DFT results

compound & symmetry & system & method & remark & result \\
\hline
As$_4$HgMgSn$_2$ & I-4, #82 & self-localized hole & r²SCAN+rVV10 & no self-trapped carrier was found & trapping energy 0.00 eV \\
C19H13BrO3S & P-1 & self-trapped electron & r²SCAN+rVV10 & - & trapping energy 0.21 eV; level below conduction band 0.53 eV; distortion energy 0.32 eV; hopping barrier 0.12 eV \\
Bi$_3$In$_5$S$_{12}$ & C2/m, #12 & self-localized hole & DFT-r2SCAN & no self-trapped carrier was found & trapping energy 0.00 eV \\
Au$_3$NbTe$_4$ & P-43m, #215 & excess electron self-trapped as a small polaron & r²SCAN+rVV10 & no self-trapped carrier was found & trapping energy 0.00 eV \\
LiTa3O8 & C2/c & self-trapped hole & DFT-r2SCAN & - & trapping energy 0.77 eV; level above valence band 2.17 eV; distortion energy 1.40 eV; hopping barrier 0.32 eV \\
HgCdO2 & R-3m & self-trapped electron & DFT-r2SCAN & no self-trapped carrier was found & trapping energy 0.00 eV \\
AsIn$_4$P$_3$ & Amm2, #38 & self-localized hole & r²SCAN+rVV10 & no self-trapped carrier was found & trapping energy 0.00 eV \\
chalcopyrite CuGaTe2 & I-42d & self-trapped hole & r²SCAN+rVV10 & no self-trapped carrier was found & trapping energy 0.00 eV \\
CaCuN & P4$_2$/mmc, #131 & excess electron self-trapped as a small polaron & DFT-r2SCAN & no self-trapped carrier was found & trapping energy 0.00 eV \\
chalcopyrite AlGaN$_2$ & - & self-localized hole & DFT-r2SCAN & no self-trapped carrier was found & trapping energy 0.00 eV \\
CaGeO$_3$ & P-1, #2 & excess electron self-trapped as a small polaron & DFT-r2SCAN & - & trapping energy 0.34 eV; level below conduction band 2.59 eV; distortion energy 2.25 eV \\
CuKS & Pnma, #62 & excess electron self-trapped as a small polaron & r²SCAN+rVV10 & no self-trapped carrier was found & trapping energy 0.00 eV \\
AsPSiZn & Cc, #9 & excess electron self-trapped as a small polaron & DFT-r2SCAN & no self-trapped carrier was found & trapping energy 0.00 eV \\
CdCu$_2$GeSe$_3$Te & Cm, #8 & excess electron self-trapped as a small polaron & r²SCAN+rVV10 & no self-trapped carrier was found & trapping energy 0.00 eV \\
NaPrSe$_{2}$O$_{8}$ & P$\bar{1}$, No. 2 & electron self-trapping & DFT-r2SCAN & - & trapping energy 1.74 eV; level below conduction band 4.12 eV; distortion energy 2.38 eV; hopping barrier 1.26 eV \\
MgP$_4$ & P2$_1$/c, #14 & excess electron self-trapped as a small polaron & DFT-r2SCAN & no self-trapped carrier was found & trapping energy 0.00 eV \\